Calculated properties

trigonal Mo$_3$WS$_6$Se$_2$ (P3m1), +4.5% isotropic strain within the (0001) plane; DFT-r2SCAN; calculated band gap: 0.0 eV
monoclinic Al$_2$Ga$_3$P$_5$ (Cm), [100] axis strained uniaxially by -1%; HSE06@PBE; calculated band gap: 2.1 eV
tetragonal hafnium zirconate (HfZrO$_4$) (P$\bar{4}$m2); DFT-PBEsol; calculated band gap: 4.2 eV
orthorhombic CoMgGeO$_4$ (Imma); DFT-r2SCAN; calculated band gap: 1.4 eV
rhombohedral Zr$_3$Hf$_2$C$_5$ (R$\bar{3}$m), +1% isotropic strain within the (10$\bar{1}$0) plane; DFT-PBE; calculated band gap: 0.0 eV
cubic potassium iodide (KI) (Fm$\bar{3}$m), pressure: 1.5 GPa; GW (G₀W₀@LDA); calculated band gap: 6.2 eV [experimental value: KI (Fm-3m) at ambient pressure: band gap = 6.3 eV (direct)]
Zr2NbN3 (Fmmm); DFT-PBEsol; calculated band gap: 0.0 eV
zinc-blende BP (F-43m); GW (G₀W₀@PBE); calculated band gap: 2.0 eV [experimental value: band gap = 2.1 eV]